Simulation summary

1. LaYNi2Ge4 (space group Amm2), +0.75% biaxial strain in the (001) plane: N12 density of states within about 0.2 eV of the Fermi level 0.472 states/eV per atom
2. KInBr3 (space group R3): PBEsol calculated band gap 1.1 eV
3. LiNa2AgO2 (space group I4/mmm): HSE06 calculated smallest direct gap 3.726 eV
4. TaPd (space group P4/nmm), +3% biaxial strain in the (001) plane: PBEsol density of states within about 0.2 eV of the Fermi level 0.575 states/eV per atom, mean Fermi velocity 4.234 10⁵ m/s, energy relative to the unstrained cell 27.66 meV/atom, mean in-plane stress, positive in tension 9.068 GPa
5. Mg4Ta4FeRu3Ni4 (space group P-43m): rev-vdW-DF2 density of states within about 0.4 eV of the Fermi level 0.679 states/eV per atom
6. PtSSe (space group P3m1), -1.5% biaxial strain in the (0001) plane: rev-vdW-DF2 density of states within about 0.4 eV of the Fermi level 0.201 states/eV per atom, energy relative to the unstrained cell 4.641 meV/atom, mean in-plane stress, positive in tension -2.602 GPa
7. Sr4N2FCl (space group R-3m): r2SCAN (remark: doubtful) hole mass (harmonic mean over directions) 2.962 m_e
8. Lu2S3 (space group R-3m): HSE06+D3 volume 26 Å³/atom
9. RuAl3 (space group P63/mmc), -1% biaxial strain in the (11-20) plane: r2SCAN strain normal to the (11-20) plane 0.615 %
10. UReB3 (space group P6_3/mmc), +2.4% uniaxial strain along [11-20], other dimensions held: optB86b-vdW calculated band gap 0.0 eV
11. NbPt3S8 (space group P-3m1), +3.6% biaxial strain in the (0001) plane, other dimensions held: GFN1-xTB (tight binding) (remark: doubtful: it relaxed to a cell whose proportions differ from the given one's by over 8%) density of states within about 0.4 eV of the Fermi level 0.613 states/eV per atom, energy relative to the unstrained cell 20.46 meV/atom, mean in-plane stress, positive in tension 4.961 GPa
12. LaW2SiGeC (space group P4mm): r2SCAN density 10.28 g/cm³, mean distance to the nearest neighbour 2.342 Å, lattice constant a 4.235 Å, lattice constant c 5.577 Å, mean distance from the W site to its 2 nearest neighbours 2.121 Å
13. Sr2CdAl7 (space group P-4m2): r2SCAN formation energy -0.3 eV/atom
14. CrMn2I6 (space group C2/m), +0.5% biaxial strain in the (001) plane: rev-vdW-DF2 volume 33 Å³/atom
15. CsKPdSi2 (space group P-6m2): LDA shear modulus (Hill average) 9.17 GPa, Young's modulus (Hill average) 24.30 GPa, Poisson's ratio (Hill average) 0.325
16. Fe5Co3NiPd (space group Cm), +1.5% uniaxial strain along [010]: PBEsol magnetic moment 2.0 μB/atom